[OFR2] C2 Hf1 Si1 (Pmc21, no. 26) (remark: doubtful: it includes the strain energy of another functional's geometry): energy of formation = -0.24 eV/atom
[r²SCAN] La1 N1 P1 Rh1 (P4/nmm, no. 129): energy of formation = -1.42 eV/atom
[TM] Fr2NbSeBr5 (I4mm) (remark: doubtful: it includes the strain energy of another functional's geometry): energy of formation = -1.47 eV/atom
[PET-OMat-S (machine-learned potential)] Mn5 Ta4 Ti1 (P4/mmm, no. 123): energy of formation = -0.30 eV/atom